Computed values

When an atomically thin sheet of HSnPO₃ (in-plane uniaxial ε = +2.25%, ⊥ shortest lattice translation, other dimensions kept constant) is calculated with r²SCAN, the calculated lowest direct bandgap is 4.683 eV.